Task: estimate the r²SCAN result for a defect pair of N on the O site and Y on the Hf site in baddeleyite-type HfO2 (in its lowest form at each charge) (remark: one charge would lose its carrier to a band; not checked against measurements).
Answer: (4+/3+) charge transition level above the VBM -0.02 eV, pressure coefficient of the (+4/+3) charge transition level with respect to the valence band edge -18 meV/GPa and pressure coefficient of the energy separation from the (+4/+3) level up to the CBM 24 meV/GPa

Q: What does HISS give for Mo on Si's site in 3C-SiC (space group F-43m) (net spin 1 μB at charge +1 and 2 μB at charge 0) (remark: this method missed its lab check)?
A: The (1+/0) charge transition level above the VBM is 1.39 eV and the (1+/0) charge transition level below the CBM is 1.36 eV.

Q: What does r²SCAN give for a defect pair of Mg on the Al site and Zn on the Al site in sapphire (Al2O3) (in its lowest form at each charge) (remark: its two charges lie on unlike sites or axes; one charge would lose its carrier to a band; not checked against measurements)?
A: The (1+/0) charge transition level above the VBM is -0.09 eV, the pressure coefficient of the (+1/0) charge transition level with respect to the valence band edge is -2 meV/GPa and the pressure coefficient of the energy separation from the (+1/0) level up to the CBM is 52 meV/GPa.

Task: estimate the DD-r2SCAN result for interstitial B in α-quartz SiO2 (space group P3221) (net spin 1 μB at charge +2 and 0 μB at charge +1, in a metastable form at charge +1) (remark: one charge is never the lowest (negative U)).
Answer: (2+/1+) charge transition level above the VBM 5.61 eV and (2+/1+) charge transition level below the CBM 4.97 eV

Q: What does DD-r2SCAN give for a defect pair of W on the Hf site and an interstitial H atom in ordered Hf0.5Zr0.5O2 (space group #7) (net spin 1 μB at charge 0 and 2 μB at charge -1, in a metastable form at charge 0)?
A: The (0/1−) charge transition level above the VBM is 4.21 eV and the (0/1−) charge transition level below the CBM is 2.12 eV.

Task: estimate the DD-r2SCAN result for As on the O site in monoclinic ZrO2 (space group #14) (on the O site with 3 Zr neighbours at a mean 2.09 Å, net spin 0 μB at charge +5 and 1 μB at charge +4, in a metastable form at charge +4) (remark: it has rearranged away from the named sites; one charge is never the lowest (negative U)).
Answer: (5+/4+) charge transition level above the VBM 3.39 eV and (5+/4+) charge transition level below the CBM 2.62 eV